Computed values

ordered ZnTe0.5Se0.5 (P-4m2, No. 115); mBJ; calculated bandgap energy: 2.13 eV; vs lab value: ZnTe0.5Se0.5 (alloy, F-43m): band gap = 2.3 eV
HfTaNb2N4 (P3m1); PET-MAD-S 1.6 (machine-learned potential); volume: 11.1 Å³/atom
Al4N3As (Amm2, No. 38); PET-OMAD-S (machine-learned potential); ΔHf: -0.86 eV atom⁻¹
TiLi2O3 (Immm, No. 71); GGA-PBEsol (remark: without LO-TO splitting); highest optical phonon frequency at Γ: 616 cm⁻¹
AlGa2Sc2N5 (I-4m2, No. 119); DFT-LDA (remark: doubtful: it includes the strain energy of another functional's geometry); ΔHf: -1.39 eV atom⁻¹
ordered Sc0.5In0.5N (Imma, No. 74); GGA-PBE; volume: 12.3 Å³/atom
ordered Hf0.5Zr0.5N (Pmmn, No. 59), -1% (001) biaxial strain; GGA-PBE; density of states N(E) averaged over approximately EF ± 0.2 eV: 0.257 states/eV per atom; E_strain: 4.446 meV/atom; average in-plane normal stress (+ tensile, − compressive): -5.861 GPa
LiInS (P4/mmm, No. 123); MACE-MPA-0 (machine-learned potential); single-crystal elastic constant C44: 1.81 GPa; Poisson's ratio (Voigt–Reuss–Hill average): 0.341; longitudinal sound velocity vl (polycrystalline): 3.200 km/s; polycrystalline transverse sound velocity: 1.573 km/s; Debye temperature from elastic wave velocities: 185.9 K
ordered W0.5Mo0.5S2 (P-6m2, No. 187), +1.5% biaxial strain in (0001), no Poisson relaxation; GFN1-xTB (tight binding) (remark: doubtful: it relaxed to a cell whose proportions differ from the given one's by over 8%); conduction-band effective mass: 0.80 m_e
W3S5Se, 2D sheet; PW91; calculated smallest direct gap: 1.918 eV
ordered In0.5Al0.5N (Cm, No. 8); GGA-PBEsol; ΔHf: -0.67 eV atom⁻¹
CuNi3Co4 (Pmmm, No. 47), -3% axial strain in the [010] direction; EAM (force field); E_strain: 3.154 meV/atom; σ_uniaxial (tensile > 0): -2.842 GPa